Computed values

Formula & Space group & Method & Average electron effective mass [mₑ] \\
\hline
magnesium cadmium selenide Mg2CdSe3 & #9 & HSE06 with spin-orbit coupling where it matters, over all directions & 0.20 \\